Within r2SCAN meta-GGA, Ca2PdH4 (I4/mmm) is found to have a conduction-band effective mass of 0.24 m₀.
Within GGA-PBEsol, Ag2ZnHfTe4 (I-4) is found to have a lowest optical-branch frequency at the BZ center (negative for an imaginary mode) of 27.77 1/cm.
Rb5AuI4 (I4/mmm) (+1.5% biaxial strain in the (001) plane) was studied in r2SCAN meta-GGA, where its lattice constant a equals 5.265 angstrom, its lattice parameter c equals 36.49 angstrom, its crystal density equals 3.717 g/cc, its nearest-neighbor distance averaged over all atoms equals 3.620 angstrom, its shortest I–neighbor distance in the first coordination shell equals 3.617 angstrom and its maximum distance from I to its first-shell neighbors equals 3.724 angstrom.
Within r2SCAN+D3(BJ), Ba3Mg3Sb2AsH3 (R3) is found to have a calculated bandgap of 2.09 eV.
NaTlCu2Te2 (P-3m1) was studied in r2SCAN meta-GGA, where its crystal density equals 6.503 g/cc, its nearest-neighbor distance averaged over all atoms equals 2.835 angstrom, its lattice constant a equals 4.395 angstrom, its lattice parameter c equals 9.305 angstrom and its average nearest-neighbor distance at the 3-coordinate Cu site equals 2.538 angstrom.
BaNa2Mg (Fm-3m) was studied in vdW-DF3-opt2, where its lowest optical-branch frequency at the BZ center (negative for an imaginary mode) equals 90.37 1/cm.
Within GGA-PBEsol, In2AlGaS4 (I-42m) is found to have a ΔEf of -0.73 eV/atom.
Mn2FeB2 (Cmmm) was studied in vdW-DF-cx (remark: doubtful: it includes the strain energy of another functional's geometry), where its ΔEf equals -0.39 eV/atom.